First-principles data

According to r²SCAN+rVV10, Ag in an interstitial position (Ag_{i}) in 2H-WSe2 (P63/mmc, hexagonal) has a shortest Ag–Se bond length, q = +1 of 2.63 Å and a shortest Ag–Se bond length, q = 0 of 2.63 Å.